Simulation summary

According to r²SCAN, without spin-orbit coupling, at 300 K, BaGe4O9 (P321) has a DOS effective mass of electrons m_de of 0.39 m₀ and a density of states effective mass of holes m_dh of 11.76 m₀.
At the r²SCAN+rVV10, without spin-orbit coupling, at 300 K level, MgZnSe2 (#115) shows a DOS effective mass of electrons m_de of 0.17 m₀ and a density of states effective mass of holes m_dh of 2.62 m₀.